Simulation summary

The reaction Cd* + 2 F* + 2 SiCl4(g) → Cd vacancy + CdCl2(g) + 2 SiFCl3(g) at a top Cd atom (originally bonded to 7 F) on (111) facet of CdF₂ (1.50 nm² supercell) was studied in RPBE//r²SCAN+rVV10 (remark: r2SCAN+rVV10 missed its lab check on which materials etch), where its overall reaction energy per atom removed equals -0.03 eV.